We ran transition-state theory on HSE06-D3(BJ)//r²SCAN+rVV10 on the reaction O-H* + Si2Cl6 → O-Si(SiCl3)Cl2* + HCl (first ligand exchange; SiCl3 = trichlorosilyl) on hydroxylated α-Al2O3(0001), with 5.1 terminal OH and 5.1 bridging OH per nm² (1.37 nm² cell) (remark: r2SCAN+rVV10 missed its lab check on barriers; a higher saddle may lie on the way) and found that its common logarithm of the reaction rate in s⁻¹ per open site under 1 Torr of reactant gas at 200 °C is 4.0, its common logarithm of the reaction rate in s⁻¹ per open site under 1 Torr of reactant gas at 300 °C is 3.2, its common logarithm of the reaction rate in s⁻¹ per open site under 1 Torr of reactant gas at 400 °C is 2.6, its log10 surface reaction rate constant (s⁻¹, from the adsorbed state, 100 °C) is 9.8, its log10 surface reaction rate constant (s⁻¹, from the adsorbed state, 200 °C) is 10.1 and its log10 surface reaction rate constant (s⁻¹, from the adsorbed state, 300 °C) is 10.4.

When the complex formed by Zn incorporated on the Ga sublattice and Li incorporated on the Ga sublattice in wurtzite GaN (lowest formation energy configuration for each q) is calculated with hybrid DFT (HSE06) (remark: the pair may not be bound; its two charges lie on unlike sites or axes; not checked against measurements), the Fermi level above EV at which the stable charge state changes between -1 and -2, for a hydrostatic volume change of -1.5% is 1.051 eV, the Fermi level above EV at which the stable charge state changes between -1 and -2, for a hydrostatic volume change of +1.5% is 1.075 eV, the (-1/-2) charge transition level above the VBM at -2% biaxial strain in the (001) plane is 0.943 eV, the (-1/-2) charge transition level above the VBM at +2% biaxial strain in the (001) plane is 1.027 eV, the ε(-1/-2) − E_VBM for the lowest-energy orientation under [100] uniaxial stress at -1% strain is 1.013 eV and the ε(-1/-2) − E_VBM for the lowest-energy orientation under [100] uniaxial stress at +1% strain is 1.054 eV.